gaseous NiHCl, name: chlorohydridonickel; binary-encounter-Bethe (BEB) theory on G0W0 levels//ωB97X-D3(BJ) (remark: not checked against measurements); total ionisation cross section σ_ion for 12 eV electrons 0.151 Å²; total ionisation cross section σ_ion for 15 eV electrons 1.13 Å²; total ionisation cross section σ_ion for 20 eV electrons 2.73 Å²; total ionisation cross section σ_ion for 30 eV electrons 4.82 Å²; total ionisation cross section σ_ion for 50 eV electrons 6.59 Å²; total ionisation cross section σ_ion for 70 eV electrons 7.05 Å²
gaseous AuCl3, name: gold trichloride; binary-encounter-Bethe (BEB) theory on G0W0 levels//ωB97X-D3(BJ) (remark: not checked against measurements); total ionisation cross section σ_ion for 12 eV electrons 0.216 Å²; total ionisation cross section σ_ion for 15 eV electrons 2.11 Å²; total ionisation cross section σ_ion for 20 eV electrons 5.85 Å²; total ionisation cross section σ_ion for 30 eV electrons 10.9 Å²; total ionisation cross section σ_ion for 50 eV electrons 14.9 Å²; total ionisation cross section σ_ion for 70 eV electrons 15.7 Å²
gaseous SiCl3(OAc), name: (acetato)trichlorosilane; binary-encounter-Bethe (BEB) theory on Hartree-Fock orbitals with an ωB97M-V threshold (remark: not checked against measurements); total ionisation cross section σ_ion for 12 eV electrons 0.0851 Å²
gaseous C2F3Cl, name: chlorotrifluoroethylene; binary-encounter-Bethe (BEB) theory on G0W0 levels//ωB97X-D3(BJ) (remark: not checked against measurements); total ionisation cross section σ_ion for 12 eV electrons 0.170 Å²; total ionisation cross section σ_ion for 15 eV electrons 0.664 Å²; total ionisation cross section σ_ion for 20 eV electrons 2.09 Å²; total ionisation cross section σ_ion for 30 eV electrons 5.07 Å²; total ionisation cross section σ_ion for 50 eV electrons 8.20 Å²; total ionisation cross section σ_ion for 70 eV electrons 9.34 Å²
gaseous Sb(OMe)3, name: trimethoxoantimony; binary-encounter-Bethe (BEB) theory on G0W0 levels//ωB97X-D3(BJ) (remark: not checked against measurements); total ionisation cross section σ_ion for 12 eV electrons 0.632 Å²; total ionisation cross section σ_ion for 15 eV electrons 2.29 Å²; total ionisation cross section σ_ion for 20 eV electrons 6.21 Å²; total ionisation cross section σ_ion for 30 eV electrons 12.1 Å²; total ionisation cross section σ_ion for 50 eV electrons 17.3 Å²; total ionisation cross section σ_ion for 70 eV electrons 18.6 Å²
gaseous GaH(OH)2, name: hydridodihydroxogallium; binary-encounter-Bethe (BEB) theory on Hartree-Fock orbitals with an ωB97M-V threshold (remark: not checked against measurements); total ionisation cross section σ_ion for 12 eV electrons 0.0365 Å²
gaseous Si(O)MeCl, name: chloro(methyl)oxosilicon; binary-encounter-Bethe (BEB) theory on G0W0 levels//ωB97X-D3(BJ) (remark: not checked against measurements); total ionisation cross section σ_ion for 12 eV electrons 0.125 Å²; total ionisation cross section σ_ion for 15 eV electrons 1.07 Å²; total ionisation cross section σ_ion for 20 eV electrons 3.52 Å²; total ionisation cross section σ_ion for 30 eV electrons 7.06 Å²; total ionisation cross section σ_ion for 50 eV electrons 10.0 Å²; total ionisation cross section σ_ion for 70 eV electrons 10.7 Å²
gaseous InCl3(OH2), name: aquatrichloroindium; binary-encounter-Bethe (BEB) theory on G0W0 levels//ωB97X-D3(BJ) (remark: not checked against measurements); total ionisation cross section σ_ion for 12 eV electrons 0.170 Å²; total ionisation cross section σ_ion for 15 eV electrons 2.43 Å²; total ionisation cross section σ_ion for 20 eV electrons 6.20 Å²; total ionisation cross section σ_ion for 30 eV electrons 11.2 Å²; total ionisation cross section σ_ion for 50 eV electrons 15.4 Å²; total ionisation cross section σ_ion for 70 eV electrons 16.3 Å²